amorphous InGaZnO4 of low density (5.24 g/cm³), In atom (with a share of the trapped electrons; neighbours O at 2.09, 2.14 and 2.18 Å; nearest metal In at 2.90 Å; 3.9 Å from the defect) at an O vacancy holding one H (charge -1; as H on metal; the missing O was bonded to 2 Ga and 1 Zn; nearest metals Ga at 1.8 Å, Ga at 1.9 Å, Zn at 2.4 Å, Zn at 3.1 Å and Zn at 3.3 Å); LAK ΔSCF on r²SCAN geometries (remark: not checked against measurements; a learned potential made the glass; metals trap two of the electrons, and in HSE06 such forms are almost never as stable as charge +1; without the cell's charged background, about 0.2 eV higher per unit of positive charge); indium 3d core-level binding energy minus its mean value in the film without defects: -0.59 eV